First-principles data

PBEsol run on Al1 Ta2, (101) thin film, around 10 angstroms thick, outermost aluminum swapped out for gallium finished: mean nearest-neighbor separation = 2.638 Å, geometric thickness (center to center of the outermost atoms) = 8.400 Å, dNN between a substituted site and the rest of the film = 2.627 Å
r2SCAN run on Au1 Ni2 Zn1(100) (space group Pmmn, orthorhombic), 4.2 Å thick layer finished: mean nearest-neighbor separation = 2.484 Å, z_max − z_min of the slab's atomic positions = 2.456 Å, shortest interatomic contact = 2.370 Å
r2SCAN run on Co1 Fe1 Ni1(110) (space group P4/mmm, tetragonal), 5.2 Å thick layer finished: mean nearest-neighbor separation = 2.444 Å, z_max − z_min of the slab's atomic positions = 3.588 Å, shortest interatomic contact = 2.418 Å
r2SCAN run on Mo1 Nb3 Ru1(001) (space group Cmcm, orthorhombic), 9.0 Å thick layer finished: mean nearest-neighbor separation = 2.656 Å, z_max − z_min of the slab's atomic positions = 6.712 Å, shortest interatomic contact = 2.569 Å